DFT results

1. Ag4ZrSe4 (I-42m): HSEsol calculated min. direct gap 2.29 eV, calculated energy gap including spin-orbit interaction 1.78 eV, density 6.12 g/cm^3, energy above the convex hull of competing phases 20 meV atom⁻¹
2. Mg2TiO4 (P4322), start: r²SCAN: GW (G0W0@r2SCAN) calculated bandgap energy 6.09 eV
3. chalcopyrite cadmium silicon arsenide: the study of doping limits (r2SCAN, against HSE06's band edges) n-type Fermi-level pinning position below the conduction band edge 0.03 eV, E_pin(p-type) − E_VBM -0.34 eV, lower of the n-type and p-type doping limits -0.34 eV
4. CeRhZn2 (Cmcm), (100) surface: r2SCAN E_vac − E_F 3.32 eV
5. TiWB (Cmcm): r2SCAN shear modulus G 142 GPa, Young's modulus of elasticity 358 GPa
6. Ba24CrTe15O72 (P3m1), gap: HSE06: the Bethe-Salpeter equation (on r2SCAN's bands) E_b^BSE (lowest singlet exciton) 1.791 eV, exciton singlet–triplet splitting 171.7 meV
7. lead(IV) sulfide (I4/mcm), Cd in an interstitial position: the study of a defect (r2SCAN, against HSE06's band edges) formation energy of the defect with the Fermi level at mid-gap, under growth conditions that favour it 3.15 eV, energy to form the interstitial from its elemental reservoir at a mid-gap Fermi level 1.53 eV
8. WRh2Zn (P4/mmm): r2SCAN compression modulus 241 GPa